Computed values

At the vdW-DF-cx level, substitutional Y on the Ba site in Ba₂ZnAl₇ (space group P-4m2) (on 1 of 8 sublattice sites) shows an average DOS within approximately ±0.4 eV of the Fermi level of 0.292 states/eV per atom. According to DFT-PBEsol, neutral antisite Cu on the Pd sublattice (site 3 of 3) in CaPd₆Cu₆ (space group C2/m) (26 atoms per supercell, pure elements as reference) has an E_form of 0.42 eV. At the DFT-PBEsol level, neutral antisite Al on the Cu sublattice (next to 1 Al, 3 Co and 8 Cu) in Co₂PtCu₁₂Al (space group C2/m) (32-atom simulation cell) shows an average DOS within approximately ±0.4 eV of the Fermi level of 0.631 states/eV per atom, a spin polarization ratio near the Fermi energy of -42.89 %, a net spin magnetization integrated over the cell of 4.531 μB and a highest spin moment of any atom of 1.332 μB. At the SCAN0 level, Mg2CdS2Se (space group Cmc21) shows a calculated energy gap of 4.39 eV. At the MS-PBEl level, BaPbHgO₂Br₂(010) surface (space group Cm) (film 10.3 angstroms in thickness) shows an ionisation energy of 5.25 eV. According to OFR2, SrIrCoSi2 (space group I-4m2) (remark: doubtful: it includes the strain energy of another functional's geometry) has a ΔEf of -0.71 eV/atom. According to DFT-r2SCAN, Sc₃Al₂As₃Se₃ (space group Pmm2) has a formation energy referenced to the Pmm2 phases of Al₅As₃Se₃ and Sc₅As₃Se₃ of 18.53 meV/atom. According to DFT-r2SCAN, a sheet of MnPd2O6 (space group P-31m) (2 layers) has an electron affinity of 6.56 eV.